Calculated properties

At the r2SCAN meta-GGA level, wurtzite-derived Mg2PN3 shows a total magnetic moment per atom of 0.0 Bohr magnetons per atom. At the r2SCAN meta-GGA level, trigonal barium disilicide shows a total magnetic moment per atom of 0.0 Bohr magnetons per atom. According to r2SCAN meta-GGA, ScInSn (space group Cmcm) has a total magnetic moment per atom of 0.0 Bohr magnetons per atom. At the r2SCAN meta-GGA level, Sc2SbS (space group P6_3/mmc, no. 194) shows a total magnetic moment per atom of 0.0 Bohr magnetons per atom. According to r2SCAN meta-GGA, Cu7Ag (space group Fm-3m, no. 225) has a total magnetic moment per atom of 0.0 Bohr magnetons per atom. According to r2SCAN meta-GGA, CuCrSnS4 (space group P4122) has a total magnetic moment per atom of 0.0 Bohr magnetons per atom. According to r2SCAN meta-GGA, SrAg3 (space group Pnma) has a total magnetic moment per atom of 0.0 Bohr magnetons per atom. According to optB86b-vdW, SrTl2 (space group P6_3/mmc, no. 194) has a total magnetic moment per atom of 0.0 Bohr magnetons per atom. At the r2SCAN meta-GGA level, CaLaCu4 (space group Immm, no. 71) shows a total magnetic moment per atom of 0.0 Bohr magnetons per atom. At the HSE06 hybrid DFT level, barium bismuth tantalate (BaBi2Ta2O9) (space group I4/mmm, no. 139) shows a total magnetic moment per atom of 0.0 Bohr magnetons per atom. According to r2SCAN meta-GGA, tin ditelluride (SnTe2) (space group I-42d, no. 122) has a total magnetic moment per atom of 0.0 Bohr magnetons per atom. According to r2SCAN meta-GGA, MnFeCo6 (space group Amm2, no. 38) has a total magnetic moment per atom of 2.2 Bohr magnetons per atom. According to r2SCAN meta-GGA, AgMg2GaSe4 (space group Pmn21) has a total magnetic moment per atom of 0.0 Bohr magnetons per atom. At the r2SCAN meta-GGA level, ordered Cd0.2Zn0.8Te (space group P3m1, no. 156) shows a total magnetic moment per atom of 0.0 Bohr magnetons per atom. According to r2SCAN meta-GGA, MnCo6As4 (space group P-6m2) (remark: the magnetic order is undecided) has a total magnetic moment per atom of 0.7 Bohr magnetons per atom. At the r2SCAN meta-GGA level, NaNbS2 (space group P6_3/mmc, no. 194) shows a total magnetic moment per atom of 0.0 Bohr magnetons per atom. According to r2SCAN meta-GGA, BaZn3Al2 (space group Cmcm, no. 63) has a total magnetic moment per atom of 0.0 Bohr magnetons per atom. According to r2SCAN meta-GGA, Mn4Fe3Al (space group Fmmm) has a total magnetic moment per atom of 0.6 Bohr magnetons per atom. At the r2SCAN meta-GGA level, HfGeTe3 (space group Pnma, no. 62) shows a total magnetic moment per atom of 0.0 Bohr magnetons per atom. At the r2SCAN meta-GGA level, Zr5Sn3B (space group P6_3/mcm, no. 193) shows a total magnetic moment per atom of 0.0 Bohr magnetons per atom. According to r2SCAN+rVV10, AcPd2Bi2 (space group P2_1/m, no. 11) has a total magnetic moment per atom of 0.0 Bohr magnetons per atom. According to r2SCAN meta-GGA, Ti8ON7 (space group Fm-3m, no. 225) has a total magnetic moment per atom of 0.0 Bohr magnetons per atom. At the r2SCAN+rVV10 level, NaMnCl4 (space group C2/c) shows a total magnetic moment per atom of 0.0 Bohr magnetons per atom. According to r2SCAN meta-GGA, ReOs3Si4 (space group R3, no. 146) has a total magnetic moment per atom of 0.0 Bohr magnetons per atom. At the r2SCAN+rVV10 level, Ag2CdSnTe2Se2 (space group P1) shows a total magnetic moment per atom of 0.0 Bohr magnetons per atom. At the r2SCAN meta-GGA level, TmZnAsO (space group P4/nmm, no. 129) (remark: 4f moments left out) shows a total magnetic moment per atom of 0.0 Bohr magnetons per atom. At the r2SCAN meta-GGA level, Re12Fe17 (space group I-43m, no. 217) shows a total magnetic moment per atom of 1.2 Bohr magnetons per atom. According to r2SCAN+rVV10, Ga5SnSb3Te (space group P1, no. 1) has a total magnetic moment per atom of 0.0 Bohr magnetons per atom. According to r2SCAN meta-GGA, BaSr2O3 (space group Immm) has a total magnetic moment per atom of 0.0 Bohr magnetons per atom. At the r2SCAN+rVV10 level, chalcopyrite zinc germanium arsenide shows a total magnetic moment per atom of 0.0 Bohr magnetons per atom. At the r2SCAN meta-GGA level, RhPd4 (space group I4/m) shows a total magnetic moment per atom of 0.6 Bohr magnetons per atom. At the r2SCAN meta-GGA level, ScSiH (space group Cmcm) shows a total magnetic moment per atom of 0.0 Bohr magnetons per atom.